adsorbed (CH3)3CNH2 on Ir(111) bearing 1.9 preadsorbed 1,1,1,5,5,5-hexafluoroacetylacetonate (hfac) groups per nm², 1.61 nm² cell, hfac: hexafluoroacetylacetonate | rev-vdW-DF2 (remark: this method missed its lab check on clean surfaces; the clean surface's cell may differ in width) | change in adsorption energy relative to the clean surface (positive = weaker binding) -0.38 eV
adsorbed HCOO on Mo(110) with preadsorbed C6H6 at 1.7 per nm², 1.75 nm² of surface per periodic cell | rev-vdW-DF2 (remark: this method missed its lab check on clean surfaces; the clean surface's cell may differ in width) | change in adsorption energy relative to the clean surface (positive = weaker binding) -0.04 eV